Calculated properties

formula  method  remark  segregation energy from the same defect in bulk NiAl (negative if bound) [eV]
diffusion of the interstitial N along the Σ7 (321)[-111] symmetric tilt grain boundary in CsCl-type NiAl  DFT (r2SCAN)  not checked against measurements  -1.15